Calculated properties

WC run on CdSnHg₂Se₄ [Pmmm, No. 47], constrained to the CdSnHg₂S₄ lattice finished: N(E) within ~0.2 eV of EF = 0.181 states/eV per atom
MACE-MPA-0 (machine-learned potential) run on Ag₅CuSn₂ [Pmm2, No. 25] finished: lowest optical-branch frequency at the BZ center (negative for an imaginary mode) = 46.28 1/cm